First-principles data

| crystal | symmetry | theory | remark | ΔE_mix vs. P4/mmm TiZr2Zn3 and P4/mmm NbZr2Zn3 [meV atom⁻¹] |
|---|---|---|---|---|
| TiNbZr4Zn6 | I4/mmm | DFT-r2SCAN | doubtful: the cell and its end members may not have kept one structure | 8.038 |